First-principles data

Crystal, Case, Theory, Remark, Result
a-SiO2 with an OH site density of 4.1 sites/nm², "reaction [C6H4N3]* + Mo(CO)6 → [C6H4N3]Mo(CO)5* + CO at a full inhibitor layer of benzotriazole (bound by benzotriazole + OH* → C6H4N3* + H2O; 2.1 per nm²), 1.45 nm² cell", rev-vdW-DF2//r2SCAN+rVV10, not checked against measurements; an unconfirmed saddle; one patch of a glass that a learned potential made; the slab has a lower form, TS energy relative to separated reactants 1.00 eV; transition-state energy relative to the adsorbed state 1.58 eV
a-Si3N4 with 4.3 NH2/nm² and 4.3 NH/nm², "reaction N-H* + HfCp(NMe2)3 → N-Hf(C5H5)(NMe2)2* + HNMe2 (HfCp(NMe2)3 = (cyclopentadienyl)tris(dimethylamido)hafnium) at a full inhibitor layer of 1,2,4-triazole (bound by triazole + NH2* → C2H2N3* + NH3; 3.4 per nm²), less one molecule per cell,, 1.16 nm² cell", ωB97M-V//r2SCAN+rVV10, not checked against measurements; a lower path may exist; an unconfirmed saddle; its edge-sharing tetrahedra may be unusually reactive; one patch of a glass that a learned potential made; the slab has a lower form, "TS energy relative to separated reactants -0.03 eV; transition-state energy relative to the adsorbed state 1.28 eV; TS energy on the inhibited surface relative to that on the uninhibited surface, each at its best site 0.51 eV"